r2SCAN meta-GGA predicts that a free-standing 1.06 nm diameter [2-1-10] nanowire of Cu$_{2}$Al$_{3}$ (P$\bar{3}$m1) (alternative non-magnetic configuration, one 25-atom Al$_{15}$Cu$_{10}$ unit per period) (remark: not relaxed again in its lowest spin state; the magnetic state may be spurious) has an E − E$_{ref}$ per 25-atom cell (ref. = spin state with local moments up to 0.08 μB and a summed moment of 0.03 μB) of 0.039 eV.